Formula & Space group & measured & Method & Result \\
\hline
In$_2$NiTe$_4$ & P$\bar{3}$m1 & - & r2SCAN+rVV10 & density 6.03 g/cm³; energy above competing phases 48 meV/atom; cohesive energy 3.20 eV/atom \\
Ir$_5$Ni$_5$Ba$_7$Rb$_3$O$_{30}$ & R3m & - & r2SCAN & density 7.15 g/cm³; energy above competing phases 22 meV/atom; cohesive energy 4.90 eV/atom \\
CuLuS$_2$ & P2$_1$/c & - & r2SCAN+rVV10 & density 7.16 g/cm³; cohesive energy 5.26 eV/atom \\
NbScSe$_4$ & P4$_1$22 & - & r2SCAN+rVV10 & density 5.14 g/cm³; energy above competing phases 73 meV/atom; cohesive energy 4.90 eV/atom \\
MoSnAu$_2$S$_6$ & P$\bar{1}$ & - & r2SCAN+rVV10 & density 6.23 g/cm³; energy above competing phases 83 meV/atom; cohesive energy 3.96 eV/atom \\
SnSc$_2$Ge & Cmcm & - & r2SCAN & density 5.50 g/cm³; energy above competing phases 68 meV/atom; cohesive energy 4.53 eV/atom; states at Fermi level 0.41 per eV per atom \\
double perovskite OsCrSr$_2$O$_6$ & R$\bar{3}$ & - & r2SCAN & density 7.18 g/cm³; energy above competing phases -80 meV/atom; cohesive energy 5.63 eV/atom \\
In$_2$O & P$\bar{3}$m1 & In2O (phase not stated): density = 6.99 g/cm³ & r2SCAN & density 7.04 g/cm³; cohesive energy 3.52 eV/atom; states at Fermi level 0.21 per eV per atom \\
Sc$_2$LaN$_3$ & Imm2 & - & r2SCAN & density 5.49 g/cm³; energy above competing phases 102 meV/atom; cohesive energy 6.25 eV/atom \\
GaKH$_4$ & Pnma & - & r2SCAN & density 2.11 g/cm³; cohesive energy 2.43 eV/atom \\
AlInO & P2$_1$/c & - & r2SCAN & density 5.49 g/cm³; energy above competing phases 91 meV/atom; cohesive energy 4.69 eV/atom; states at Fermi level 0.19 per eV per atom \\
V3MoC4 & P63/mmc & - & r2SCAN & density 6.58 g/cm³; cohesive energy 6.70 eV/atom; states at Fermi level 0.471 per eV per atom \\
ScCoCuF$_7$ & Cmc2$_1$ & - & r2SCAN+U & density 3.50 g/cm³; energy above competing phases 105 meV/atom \\
Ni$_2$CoP & I$\bar{4}$ & - & r2SCAN+rVV10 & density 8.24 g/cm³; energy above competing phases 47 meV/atom; cohesive energy 4.96 eV/atom; states at Fermi level 0.70 per eV per atom \\
VCr$_2$O$_5$ & P2/c & - & r2SCAN+U & density 4.88 g/cm³; energy above competing phases 16 meV/atom \\
wurtzite BiIn & - & - & r2SCAN+rVV10 & density 7.11 g/cm³; energy above competing phases 15 meV/atom; cohesive energy 2.62 eV/atom; states at Fermi level 0.02 per eV per atom \\
Fe$_3$Si$_4$B & I4/mcm & - & r2SCAN & density 5.28 g/cm³; energy above competing phases 384 meV/atom; cohesive energy 4.75 eV/atom; states at Fermi level 0.26 per eV per atom \\
Sb2B4O5F8 & P1 & - & r2SCAN+rVV10 & density 3.68 g/cm³; energy above competing phases 30 meV/atom; cohesive energy 5.33 eV/atom \\
Zn$_2$GaO$_6$N & Pbca & - & r2SCAN+rVV10 & density 4.41 g/cm³; energy above competing phases 51 meV/atom; cohesive energy 4.12 eV/atom \\
KCo2N2 & I4/mcm & - & PBEsol & density 3.68 g/cm³; energy above competing phases 26 meV/atom; states at Fermi level 0.73 per eV per atom \\
Ni2InSb3 & Imm2 & - & r2SCAN+rVV10 & density 7.33 g/cm³; energy above competing phases 63 meV/atom; cohesive energy 3.66 eV/atom; states at Fermi level 0.44 per eV per atom \\
TaCO4 & Cmmm & - & r2SCAN+rVV10 & density 4.59 g/cm³; energy above competing phases 171 meV/atom; cohesive energy 6.75 eV/atom \\
TiLi$_6$Si & P4/mmm & - & r2SCAN & density 1.16 g/cm³; energy above competing phases 235 meV/atom; cohesive energy 2.34 eV/atom; states at Fermi level 0.28 per eV per atom \\
MoWO$_5$ & Pc & - & r2SCAN+rVV10 & density 7.26 g/cm³; energy above competing phases 30 meV/atom; cohesive energy 6.32 eV/atom; states at Fermi level 0.14 per eV per atom \\
Y$_2$C & P$\bar{3}$m1 & - & r2SCAN & density 4.48 g/cm³; cohesive energy 5.68 eV/atom; states at Fermi level 0.588 per eV per atom \\
P$_2$S$_5$ & C2 & P2S5 (P-1): density = 2.03 g/cm³ (given as relative density) & r2SCAN+rVV10 & density 2.28 g/cm³; energy above competing phases 33 meV/atom; cohesive energy 3.39 eV/atom \\
Nb$_4$Li$_3$Na$_{12}$O$_{16}$ & I$\bar{4}$3m & - & r2SCAN & density 3.92 g/cm³; cohesive energy 4.62 eV/atom \\
SnRhIn$_6$Cu$_8$O$_{16}$ & P1 & - & r2SCAN & density 6.45 g/cm³; energy above competing phases 135 meV/atom; cohesive energy 4.27 eV/atom; states at Fermi level 0.08 per eV per atom \\
Fe$_2$ScGe & P6$_3$/mmc & - & r2SCAN & density 5.97 g/cm³; energy above competing phases 313 meV/atom; cohesive energy 4.44 eV/atom; states at Fermi level 0.87 per eV per atom \\
Cu2Ti2O5 & P-1 & - & r2SCAN & density 4.67 g/cm³; energy above competing phases 37 meV/atom; cohesive energy 5.84 eV/atom \\
TaFeO$_4$ & Cm & - & r2SCAN & density 6.58 g/cm³; energy above competing phases 154 meV/atom; cohesive energy 6.35 eV/atom \\
Fe$_8$ZnCu$_3$O$_{16}$ & P$\bar{4}$m2 & - & r2SCAN+U & density 5.32 g/cm³; energy above competing phases 72 meV/atom \\